First-principles data

Crystal; Symmetry; Case; Theory; Remark; Result
Ca6ZrSe8; Fm-3m; +1.2% biaxial strain in the (111) plane; PBEsol; -; "strain energy 1.946 meV per atom; average in-plane normal stress (+ tensile, − compressive) 0.973 GPa"
RbKAs2F8; C2; -; r2SCAN+D3(BJ); doubtful: it includes the strain energy of another functional's geometry; formation enthalpy -2.58 eV per atom
Sc2SeS; R-3m; -; PBEsol; -; Debye temperature from elastic wave velocities 418.6 K
Al2GaB2P5; Cm; -; SevenNet-0 (machine-learned potential); -; "Hill shear modulus 37.28 GPa; polycrystalline Young's modulus (Hill) 98.76 GPa; largest normal-mode wavenumber at the simulation cell's Brillouin-zone center 591.8 cm-1; mixing energy relative to Al3B2P5 and Ga3B2P5 in the Imm2 structure -2.319 meV per atom; Poisson's ratio (Voigt–Reuss–Hill average) 0.325; Vickers hardness predicted by an empirical model 5.629 GPa"
CdSc4P4S; R3m; -; TASK; -; calculated min. direct gap 2.336 eV
SnSi3; P-4m2; +1.5% uniaxial strain along [100]; LDA; -; atomic volume 23.2 Å³/atom
Nb2Cu3; Immm; -; LDA; doubtful: it includes the strain energy of another functional's geometry; formation enthalpy 0.12 eV per atom
RbMg4P3; P4/mmm; -; PET-OMat-S (machine-learned potential); -; B0 32 GPa
ScRuNiGa; F-43m; -; PET-OMat-S (machine-learned potential); -; atomic volume 14.4 Å³/atom
AgIrS2; R-3m; -; HSE06; -; formation enthalpy -0.32 eV per atom
Sn5GeSi3C; Cm; at p = 1 GPa; PET-MAD-S 1.6 (machine-learned potential); -; lowest optical phonon frequency at Γ (imaginary shown as negative) 51.09 cm-1
Sr2AuO2Cl; R-3m; -; r2SCAN; -; atomic volume 22.3 Å³/atom
Ta2V4N3; C2/m; -; PBEsol; -; formation enthalpy -1.06 eV per atom
CaSnTe2; R-3m; -; PET-OMat-S (machine-learned potential); -; formation enthalpy -0.94 eV per atom
NaCaCO3F; P-6m2; -; HSE06; -; formation enthalpy -2.47 eV per atom
Mo6IrPt; P4/mmm; -; HSE06; -; calculated band gap Eg 0.00 eV